DFT results

r²SCAN with HSE06's shift predicts that melt-quenched amorphous tin gallium zinc indium oxide (Sn0.56Ga0.3Zn0.09In0.05O1.735) (remark: a learned potential made the glass) has an index of refraction at 633 nm of 2.061.

r²SCAN with HSE06's shift gives melt-quenched amorphous zinc tin aluminum oxide (Zn0.61Sn0.32Al0.07O1.355) (remark: a learned potential made the glass) an index of refraction at 633 nm of 2.029.

r²SCAN with HSE06's shift gives amorphous In73Si18Ga9 oxide (remark: a learned potential made the glass) an index of refraction at 633 nm of 1.970.

r²SCAN with HSE06's shift predicts that amorphous Zn40In31Sn29 oxide (remark: a learned potential made the glass) has an index of refraction at 633 nm of 2.112.

r²SCAN with HSE06's shift gives amorphous Zn28Hf14Te58 oxide (remark: a learned potential made the glass) an index of refraction at 633 nm of 2.128.

r²SCAN with HSE06's shift predicts that melt-quenched amorphous Si0.578C0.422:H (10 at.% H, 2.221 g/cc) (remark: a learned potential made the glass; this method failed a lab check: refractive index) has an index of refraction at 633 nm of 2.764.

r²SCAN with HSE06's shift gives melt-quenched amorphous (In0.72Ga0.2Al0.08)2O3 (remark: a learned potential made the glass) an index of refraction at 633 nm of 2.045.

r²SCAN with HSE06's shift gives melt-quenched amorphous Si:H (26 at.% H, 2.096 g/cc) (remark: a learned potential made the glass; this method failed a lab check: refractive index) an index of refraction at 633 nm of 3.601.

r²SCAN with HSE06's shift predicts that amorphous Zn70Ga30 oxide (remark: a learned potential made the glass) has an index of refraction at 633 nm of 1.987.

r²SCAN with HSE06's shift predicts that amorphous Ga95Mg5 oxide (remark: a learned potential made the glass) has an index of refraction at 633 nm of 1.881.

r²SCAN with HSE06's shift gives melt-quenched amorphous IGZO (Ga:Zn:In = 49:29:22) (remark: a learned potential made the glass) an index of refraction at 633 nm of 1.992.

r²SCAN with HSE06's shift predicts that melt-quenched amorphous zinc silicon tin aluminum oxide (Zn0.45Si0.28Sn0.15Al0.12O1.49) (remark: a learned potential made the glass) has an index of refraction at 633 nm of 1.798.

r²SCAN with HSE06's shift predicts that melt-quenched amorphous In-Ge-O (cation ratio In:Ge = 94:6) (remark: a learned potential made the glass) has an index of refraction at 633 nm of 2.150.

r²SCAN with HSE06's shift gives melt-quenched amorphous tin indium silicon oxide (Sn0.52In0.38Si0.1O1.81) (remark: a learned potential made the glass) an index of refraction at 633 nm of 2.022.

r²SCAN with HSE06's shift predicts that melt-quenched amorphous ITZO (Zn:Sn:In = 74:14:12) (remark: a learned potential made the glass) has an index of refraction at 633 nm of 2.117.

r²SCAN with HSE06's shift gives melt-quenched amorphous tin magnesium zinc indium oxide (Sn0.46Mg0.28Zn0.14In0.12O1.52) (remark: a learned potential made the glass) an index of refraction at 633 nm of 1.983.

r²SCAN with HSE06's shift predicts that amorphous Sn48Zn26Al20Ga6 oxide (remark: a learned potential made the glass) has an index of refraction at 633 nm of 1.967.

r²SCAN with HSE06's shift predicts that melt-quenched amorphous gallium zinc oxide (Ga0.63Zn0.37O1.315) (remark: a learned potential made the glass) has an index of refraction at 633 nm of 1.914.

r²SCAN with HSE06's shift gives melt-quenched amorphous ITZO (In:Sn:Zn = 60:30:10) (remark: a learned potential made the glass) an index of refraction at 633 nm of 2.126.

r²SCAN with HSE06's shift gives melt-quenched amorphous In-Hf-Ga-Si-O (cation ratio In:Hf:Ga:Si = 76:14:5:5) (remark: a learned potential made the glass) an index of refraction at 633 nm of 2.065.

r²SCAN with HSE06's shift predicts that amorphous zinc silicon tin oxide (Si/(Zn+Si+Sn) = 0.3, Sn/(Zn+Si+Sn) = 0.16) (remark: a learned potential made the glass) has an index of refraction at 633 nm of 1.818.

r²SCAN with HSE06's shift gives melt-quenched amorphous gallium zinc tin silicon oxide (Ga0.3Zn0.29Sn0.24Si0.17O1.56) (remark: a learned potential made the glass) an index of refraction at 633 nm of 1.886.

r²SCAN with HSE06's shift predicts that amorphous Si56La32B12 oxide (remark: a learned potential made the glass) has an index of refraction at 633 nm of 1.712.

r²SCAN with HSE06's shift predicts that melt-quenched amorphous Al32.1La6.3Si3.8O42.7N15 (remark: a learned potential made the glass) has an index of refraction at 633 nm of 1.864.